First-principles data

According to HSEsol, a (10$\bar{1}$0) slab of Zr$_3$Mn$_3$Ge$_2$Si (P$\bar{6}$2m) (d$_{slab}$ = 11.3 Å) (remark: doubtful: it includes the strain energy of another functional's geometry) has a surface energy of 2.44 J/m².
According to HSE12s, the (110) surface of MgTiAu4 (P4/mmm) (7.2 Å film) (remark: doubtful: it includes the strain energy of another functional's geometry) has a surface energy of 1.10 J/m².
At the PBEsol level, a (001) slab of NaCl-type neptunium monoarsenide (d$_{slab}$ = 5.7 Å) shows a surface energy of 1.00 J/m².
At the r2SCAN+SOC level, a (110) slab of CaMgYZn (F$\bar{4}$3m) (d$_{slab}$ = 7.8 Å) shows a surface energy of 0.85 J/m².
According to vdW-DF-C09, a (100) slab of Hf$_2$PdCu$_2$ (P4/mbm) (d$_{slab}$ = 6.8 Å) (remark: doubtful: it includes the strain energy of another functional's geometry) has a surface energy of 2.39 J/m².
According to r2SCAN, a (11$\bar{2}$0) slab of CaGeSeO$_6$ (P312) (d$_{slab}$ = 9.8 Å) has a surface energy of 1.09 J/m².
According to HSE06, a (010) slab of Ca$_3$Ag$_2$Ge$_4$ (C2/m) (d$_{slab}$ = 8.7 Å) (remark: doubtful: it includes the strain energy of another functional's geometry) has a surface energy of 0.81 J/m².
According to HSEsol, a (100) slab of TiNb$_7$ (I4/mmm) (d$_{slab}$ = 11.5 Å) (remark: doubtful: it includes the strain energy of another functional's geometry) has a surface energy of 2.36 J/m².
At the r2SCAN+rVV10 level, a (100) slab of ZrPt$_7$Si$_2$ (I4/mmm) (d$_{slab}$ = 7.9 Å) (remark: doubtful: it includes the strain energy of another functional's geometry) shows a surface energy of 2.36 J/m².
At the HSE06 level, a (110) slab of zinc carbodiimide (I$\bar{4}$2d) (d$_{slab}$ = 12.4 Å) shows a surface energy of 0.34 J/m².
At the BEEF-vdW level, a (010) slab of Ca$_6$AuZn$_5$ (Cmmm) (d$_{slab}$ = 15.3 Å) (remark: doubtful: it includes the strain energy of another functional's geometry) shows a surface energy of 0.70 J/m².
According to PBEsol, a (110) slab of elemental tin (Pa$\bar{3}$) (d$_{slab}$ = 6.4 Å) (remark: doubtful: the cells may differ in a second way, such as a distortion that only some of them made, so their differences needn't come from the stated change) has a surface energy of 0.35 J/m². In the lab, Sn (I41/amd) shows a mean surface energy of 0.673 J/m² (at melting point, in vacuum, zero creep).
At the SevenNet-0 (machine-learned potential) level, the Ta2WMoP4 (11-20) surface (P-6m2, hexagonal) (6.5 Å thick film) shows a surface energy of 1.51 J/m².
According to r2SCAN+SOC, a (110) slab of Cs$_5$F$_4$Cl (C2/m) (d$_{slab}$ = 8.1 Å) (remark: doubtful: it includes the strain energy of another functional's geometry) has a surface energy of 0.24 J/m².
According to r2SCAN+rVV10, a (100) slab of HfRhNiZn (I$\bar{4}$m2) (d$_{slab}$ = 6.0 Å) has a surface energy of 2.38 J/m².
At the HSE12 level, a (11$\bar{2}$0) slab of Sr$_2$SbBr (R$\bar{3}$m) (d$_{slab}$ = 7.1 Å) (remark: doubtful: it includes the strain energy of another functional's geometry) shows a surface energy of 0.62 J/m².
According to LDA, a (100) slab of Hg$_2$Zn$_3$S$_4$Se (I$\bar{4}$m2) (d$_{slab}$ = 5.9 Å) (remark: doubtful: it includes the strain energy of another functional's geometry) has a surface energy of 0.59 J/m².
According to vdW-DF-C09, a (100) slab of Au$_2$Ag (Pnma) (d$_{slab}$ = 8.7 Å) has a surface energy of 1.65 J/m².
At the HSE06 level, a (100) slab of Rh$_3$Al (I4/mmm) (d$_{slab}$ = 7.6 Å) (remark: doubtful: it includes the strain energy of another functional's geometry) shows a surface energy of 2.47 J/m².
According to MACE-MPA-0+D3(BJ) (machine-learned potential), a (11$\bar{2}$0) slab of zinc metasilicate (R3m) (d$_{slab}$ = 7.8 Å) has a surface energy of 0.14 J/m².
According to PBEsol, the (10-10) surface of YAuO2 (P63/mmc) (15.3 Å film) has a surface energy of 0.74 J/m².
According to HSE06, a (11$\bar{2}$0) slab of Ti$_2$V$_2$C$_3$N (R$\bar{3}$m) (d$_{slab}$ = 5.9 Å) (remark: doubtful: it includes the strain energy of another functional's geometry) has a surface energy of 3.34 J/m².
At the HSE06 level, a (010) slab of In$_2$GaP$_2$Sb (Imm2) (d$_{slab}$ = 18.8 Å) shows a surface energy of 0.68 J/m².
According to r2SCAN+SOC, a (010) slab of Sr$_2$N$_2$Cl (C2/c) (d$_{slab}$ = 4.1 Å) (remark: doubtful: it includes the strain energy of another functional's geometry) has a surface energy of 0.75 J/m².